{"formula": "bixbyite In2O3", "sg": "Ia-3", "case": "interstitial P, charge +5", "xc": "r²SCAN", "nearest-neighbor P–O distance [angstrom]": 1.53, "separation of phosphorus from its 2nd nearest neighbouring oxygen atom [angstrom]": 1.54, "interatomic distance r(P–O) to the 3rd through 4th closest O atoms [angstrom]": 1.55}
{"formula": "rutile SnO2", "sg": "P42/mnm", "case": "P_O defect, q = +3, off-site relaxation to a geometry resembling P_i + neighboring vacancy", "xc": "GGA-PBEsol", "phosphorus–oxygen separation (3rd closest O atom neighbouring P or its initial position) [angstrom]": 3.74, "P–O stretching force constant for the 3rd nearest O among the neighbors of P and of its initial site [eV/Å²]": -0.8}
{"formula": "corundum (Al2O3)", "case": "P_i defect, charge state -1", "xc": "HSE", "nearest-neighbor P–O distance [angstrom]": 1.62, "spring constant for stretching between phosphorus and the closest oxygen atom [eV/Å²]": 29.3, "nearest-neighbor P–Al distance [angstrom]": 2.09, "spring constant for stretching between phosphorus and the closest aluminum atom [eV/Å²]": 21.1, "separation of phosphorus from its 2nd nearest neighbouring aluminum atom [angstrom]": 2.19, "bond-stretching force constant between phosphorus and its 2nd closest aluminum atom [eV/Å²]": 12.7}